At the GGA-PBEsol level, the Sn_As defect (site 2 of 3) in In3GaN2As2 (space group P-4m2) (Sn doping level: 12.5%) shows a lattice parameter a of 3.788 Å, a lattice parameter c of 22.56 Å, a mean dopant–neighbour distance over the 4 closest atoms of 2.584 Å and a ΔV_atom/V_atom of 1.813 %.
At the GGA-PBE level, the Al_Si defect (next to 4 C) in Si2CGe (space group R3m) (substituted fraction x = 1/16) shows a lattice parameter a of 3.452 Å, a lattice parameter c of 35.88 Å, a mean dopant–neighbour distance over the 4 closest atoms of 2.121 Å and a ΔV_atom/V_atom of 0.633 %.
According to GGA-PBE, GaSb (space group P3m1) has a lattice parameter a of 4.383 Å and a lattice parameter c of 7.230 Å.
At the LDA level, BaFe2S4 (space group I4/m) shows a lattice parameter a of 7.273 Å, a lattice parameter c of 4.953 Å, a ρ of 4.782 g/cm3, an average nearest-neighbour interatomic distance of 2.246 Å and a min. internuclear distance of 2.090 Å.